DFT results

crystal & symmetry & system & measured & method & remark & result \\
\hline
Zn2GaO2N & Cmc21 & Tm on Zn's site & - & HSE06 & 4f levels left out & E(0/+) - E_VBM 2.61 eV; E_CBM - E(0/+) 0.03 eV \\
K2CuCl4·2H2O & P42/mnm & (110) surface, ending in half a plane of K over Cl & - & r2SCAN & - & surface energy γ 0.22 J/m2 \\
monoclinic hafnium(IV) oxide & P2₁/c & pair made of a strontium-for-hafnium substitution and a nitrogen-for-oxygen substitution (SrHf–NO) & - & r2SCAN & the host may rearrange around N_O–Sr_Hf(+4); N_O–Sr_Hf(+4) may not be converged & E(3+/4+) - E_VBM -0.42 eV \\
parakeldyshite (Na₂ZrSi₂O₇) & - & (001) face, top layer NaO, then SiO, from the bulk band edges & - & r2SCAN & - & ionization potential (IP) 5.17 eV \\
α-quartz silicon(IV) oxide & P3₂21 & pair made of an interstitial potassium atom and a sulfur-for-oxygen substitution (Kᵢ–S_O) & - & HSE06 & S_O–K_i(+2) is lower with its parts further apart; S_O(+2) may not be converged; the host may rearrange around S_O(+2) & complex binding energy for p-type limit, EF = Ev (isolated defects minus complex) -1.04 eV \\
Hf4ZrN5 & I4/m & (100) surface, ending in half a plane of ZrN over HfN & - & r2SCAN & - & change in distance of the outermost Zr atoms from the slab midplane on relaxation -0.15 angstrom; change in distance of the outermost N atoms from the slab midplane on relaxation -0.04 angstrom \\
Br1 Ga1 I2 Sn1 & Cmcm & - & - & r2SCAN+rVV10 & - & computed minimum direct band gap with spin-orbit coupling 1.80 eV \\
DyCoSn & Pnma & (100) surface, ending in Dy over Co & - & r2SCAN & - & change in distance of the outermost Dy atoms from the slab midplane on relaxation -0.27 angstrom \\
Cu1 Dy3 Ge1 Se7 & P6₃ & zirconium-for-dysprosium substitution (ZrDy) & - & HSE06 & 4f levels left out & E(0/+) - E_VBM 1.59 eV; E_CBM - E(0/+) 0.45 eV \\
AlN & Fm-3m & Si on Al's site, in the growth that favours it most & - & r2SCAN with HSE06 band edges & - & formation energy ΔEf with the Fermi level at the center of the bandgap 2.01 eV \\
tungsten mononitride (100) & Pm-3m & top layer W₂N, then WN₂ & WN (phase not stated): work function = 5 eV (capacitor top electrode material) & r2SCAN & - & work function 3.38 eV \\
Ba1 O7 Sr1 Ta2 (001) & Immm & top layer Ba, then 2 O & - & r2SCAN & - & change in distance of the outermost Ba atoms from the slab midplane on relaxation -0.54 angstrom \\
Al1 O9 V3 (10-1) & C2/c & top layer O, then O, from the bulk band edges & - & HSE06 & - & ionization potential (IP) 10.09 eV \\
Al3 Fe1 Ge2 La3 (11-20) & P-62m & top layer Al, then 2 La & - & r2SCAN & - & work function 2.29 eV \\
hafnium zirconate & Pc & pair made of a gallium-for-hafnium substitution and a fluorine-for-oxygen substitution (GaHf–FO), atomically ordered alloy & - & HSE06 & shallow levels aren't counted & upper limit of the stable charge-state range 1 e \\
C1 N6 Si4 Y2 (011) & P2₁/c & top layer Y (out of YN), then N (out of YN) and SiC & - & r2SCAN & - & offset of occupied surface levels above the VB edge 0.86 eV; unoccupied surface-state position below the conduction band edge 0.94 eV; mean tensile surface stress (τ11 + τ22)/2 -0.6 N/m \\
lanthanum orthochromite (110) & Pm-3m & top layer a half layer of O, then LaCrO & - & r2SCAN+U & - & change in distance of the outermost O atoms from the slab midplane on relaxation -0.40 angstrom \\
Hf3 Nb1 O1 (111) & Pm-3m & top layer Hf₃Nb, then O and, on the other side, top layer O, then Hf₃Nb & - & r2SCAN & - & surface energy averaged over both terminations 2.00 J/m2; mean tensile surface stress averaged over in-plane directions 2.0 N/m \\
N12 P6 S1 Zn4 (211) & I-43m & top layer a half layer of N, then 2 P, from the bulk band edges & - & r2SCAN & - & EA 2.23 eV \\
stannic fluoride (112) & I4₁/amd & top layer F, then F and Sn, from the bulk band edges & - & r2SCAN & - & EA 6.56 eV \\
SrCu3Ru4O12 & Im-3 & - & - & r2SCAN & - & atomic volume 10.3 Å3/atom \\
Ca4 O5 Zn1 & I4 & neutral zinc vacancy (VZn), zinc-rich environment & - & r2SCAN & - & ΔEf 4.97 eV \\
CuPt-ordered In₂AsP & - & - & - & r2SCAN+rVV10 & - & atomic volume 26.8 Å3/atom \\
Mn1 Mo1 O6 Te1 (013) & P2₁2₁2 & top layer a half layer of O, then a half layer of Te, O (out of MnO₂), a half layer of O, Mo, a half layer of O, a half layer of O, a half layer of O, MnO (out of MnO₂), a half layer of Te, MnO₂, a half layer of O and Mo, from the bulk band edges & - & r2SCAN+U+rVV10 & - & EA 3.77 eV \\